Computed values

RPBE ΔSCF on r²SCAN+rVV10 geometries predicts that a surface Rh atom (bonded to 9 Rh, and to O of the adsorbate; 0.1 Å above the adsorbate-free surface's top heavy atom; one of 4 alike) beside reacted H2O2 (split into O (on Rh) and H2O (on Rh)) on pristine rhodium (111) substrate (coverage 1.01 per nm²) (remark: other products may be lower) has a Rh 3d5/2 core-level binding energy relative to E_F (calibrated against one experimental peak) of 307.11 eV and an E_B(Rh 3d5/2) − E_B(substrate Rh 3d5/2) of -0.11 eV.